First-principles data

Calculations on the (100) surface of Ga4Sb3As in P-43m with r2SCAN+rVV10 yield a surface energy per unit area of 0.9 J/m^2.
Calculations on the (110) surface of PtIn6Ga2O8 in Fm-3m with r²SCAN yield a surface energy per unit area of 0.9 J/m^2.
Calculations on the (10-17) surface of Ti4V3 in R-3m with GGA-PBEsol yield a surface energy per unit area of 2.1 J/m^2.
With r²SCAN, we obtain for the (1 1 1) surface of pyrochlore Y2Ir2O7 a surface energy per unit area of 1.4 J/m^2.
Calculations on the (1 2 0) surface of wolframite NiWO4 with r2SCAN+U yield a surface energy per unit area of 1.0 J/m^2.
Calculations on the (11-20) surface of MgZnO2 in P3m1 with r²SCAN yield a surface energy per unit area of 1.4 J/m^2.
With r²SCAN, we obtain for the (1 0 2) surface of AgCu2AsTe4 in I-42m a surface energy per unit area of 0.3 J/m^2.
Calculations on the (221) surface of HCl in Cmc21 with r2SCAN+rVV10 yield a surface energy per unit area of 0.1 J/m^2.
With r²SCAN, we obtain for the (0 0 1) surface of La2GdSi2 in P4/mbm a surface energy per unit area of 1.2 J/m^2.
With r2SCAN+rVV10, we obtain for the (11-20) surface of BaAu5 in P6/mmm a surface energy per unit area of 1.0 J/m^2.
Calculations on the (1 1 0) surface of Pd4Te in Fdd2 with r²SCAN yield a surface energy per unit area of 1.0 J/m^2.
With r²SCAN, we obtain for the (221) surface of V6CoNi in Pm-3 (no spin) a surface energy per unit area of 3.2 J/m^2.
Calculations on the (021) surface of Sr2Rh5B4 in Fmmm with r²SCAN yield a surface energy per unit area of 1.7 J/m^2.
Calculations on the (1 1 -1) surface of Ag2CdGeTe2Se2 in C2 with r²SCAN yield a surface energy per unit area of 0.2 J/m^2.
With r²SCAN, we obtain for the (10-12) surface of ZrN in P6_3/mmc a surface energy per unit area of 2.1 J/m^2.
Calculations on the (0 0 1) surface of ZrTa3C4 in I4/mmm with r²SCAN yield a surface energy per unit area of 1.7 J/m^2.
Calculations on the (0 4 1) surface of Zr2CuGe4 in Cmcm with r²SCAN yield a surface energy per unit area of 1.4 J/m^2.
With r²SCAN, we obtain for the (001) surface of HfZrTi2As2 in I4mm a surface energy per unit area of 2.0 J/m^2.
Calculations on the (210) surface of Ba4Si23 in Pm-3n with r²SCAN yield a surface energy per unit area of 0.5 J/m^2.
Calculations on the (3 1 0) surface of NaAu4In2 in I4/mcm with r²SCAN yield a surface energy per unit area of 0.6 J/m^2.
With r2SCAN+rVV10, we obtain for the (1 1 0) surface of Ba2SrSb2 in P2_1/c (remark: perhaps lowered by a distortion) a surface energy per unit area of 0.6 J/m^2.
With r2SCAN+rVV10, we obtain for the (2 1 1) surface of chalcopyrite ZnSnAs2 in I-42d a surface energy per unit area of 0.8 J/m^2.
With r²SCAN, we obtain for the (11-21) surface of HfIrSn in P-62m a surface energy per unit area of 1.4 J/m^2.
Calculations on the (0 0 1) surface of CuHg2InS4 in I-42m with r²SCAN yield a surface energy per unit area of 0.3 J/m^2.
Calculations on the (3 3 1) surface of ScTaRu2 in Fm-3m with GGA-PBEsol yield a surface energy per unit area of 2.8 J/m^2.
Calculations on the (11-23) surface of Ga2Al4O9 in P-3c1 with r²SCAN yield a surface energy per unit area of 1.9 J/m^2.
Calculations on the (0 0 1) surface of Cu4CdZnSn2S8 in P-42m with r²SCAN (remark: may be polar) yield a surface energy per unit area of 1.1 J/m^2.
Calculations on the (11-20) surface of hexagonal BiPO4 in P3121 with r2SCAN+rVV10 yield a surface energy per unit area of 0.8 J/m^2.
Calculations on the (0 1 0) surface of Y2Pt in Pnma with r²SCAN yield a surface energy per unit area of 1.1 J/m^2.
Calculations on the (1 0 1) surface of MnP-type RhAs with r²SCAN yield a surface energy per unit area of 0.9 J/m^2.
Calculations on the (1 0 0) surface of Ag2CuTaTe4 in P-42m (another cut) with r²SCAN (remark: may be polar) yield a surface energy per unit area of 0.4 J/m^2.
With r2SCAN+rVV10, we obtain for the (112) surface of In5Te3 in Cmcm a surface energy per unit area of 0.3 J/m^2.